V3CuZn (space group P4/nmm) by r2SCAN → maximum local magnetic moment 1.61 Bohr magnetons, μ_0M_s 0.00 T, absolute spin polarisation at the Fermi level 0.00 %, energy by which FM order is favored over the best competing order -58 meV per magnetic atom
BiWO2 (space group P2/c) by r2SCAN (remark: the magnetic order is undecided) → maximum local magnetic moment 0.60 Bohr magnetons, μ_0M_s 0.00 T, absolute spin polarisation at the Fermi level 0.00 %